As$_2$GaIn$_2$Sb (P3m1)
functional: DFT (PBE)
cell parameter a: 4.383 Å
cell parameter along the c axis: 21.52 Å

AlB2-type B$_2$Hf, biaxially strained by +1.6% in the (0001) plane
functional: DFT (PBEsol)
cell parameter a: 3.176 Å
cell parameter along the c axis: 3.421 Å
measured: unstrained B2Hf (hexagonal, P6/mmm): a = 3.141 Å